First-principles data

crystal	symmetry	case	functional	result
LuCuSn	P6$_{3}$mc, No. 186	-	DFT (r2SCAN)	energy of formation -0.60 eV per atom
Sr$_{2}$RuN$_{2}$	I4/mmm, No. 139	compare: mixture	LDA against the same mixture	energy in LDA above the mixture of its competing phases 81 meV per atom
CrTiV$_{2}$O$_{6}$	R3, No. 146	-	r²SCAN+rVV10	energy of formation -2.82 eV per atom
MnFeSb	P6$_{3}$mc, No. 186	-	DFT (r2SCAN)	energy of formation 0.10 eV per atom